Computed values

Task: estimate the r2SCAN and r2SCAN+rVV10 result for CdAlSbSe in R3m, no. 160 (remark: signs depend on the cell's orientation).
Answer: linear EO (Pockels) coefficient r51 -2.85 pm/V, linear EO (Pockels) coefficient r22 -2.74 pm/V, linear EO (Pockels) coefficient r13 -2.71 pm/V and linear EO (Pockels) coefficient r33 1.57 pm/V